First-principles data

stannite copper cadmium germanium sulfide; DFT (PBEsol); conduction-band effective mass: 0.08 m_0
Ga3In2P4Sb (Cm); r2SCAN meta-GGA; conduction-band effective mass: 0.09 m_0
Nb2 O7 Pb2 (C2/m); optPBE-vdW (remark: doubtful: it relaxed to a cell whose proportions differ from the given one's by over 8%); conduction-band effective mass: 0.76 m_0
Ga2 Li2 S3 Se1 (C2); r2SCAN+rVV10; conduction-band effective mass: 0.34 m_0
Ca1 Cl3 Cs2 I1 (Immm); HSE06 hybrid DFT; conduction-band effective mass: 0.44 m_0
InAl5As3Bi3 (P3m1); HISS; conduction-band effective mass: 0.08 m_0
Ba1 O6 Sr5 (C2/m); HLE17 (remark: doubtful); conduction-band effective mass: 0.59 m_0
Ag1 Li1 S4 Sc2 (I-4); TASK; conduction-band effective mass: 1.16 m_0
CuAlTe2 (Pm); MS1; conduction-band effective mass: 0.35 m_0
Cs2LiInF6 (P-3m1); DFT (PBEsol); conduction-band effective mass: 0.58 m_0
K3 Na1 S4 Ti1 (P-43m); TASK (remark: doubtful); conduction-band effective mass: 4.88 m_0
K2 Na4 Rb2 S3 Se1 (I4mm); DFT (PBEsol); conduction-band effective mass: 0.27 m_0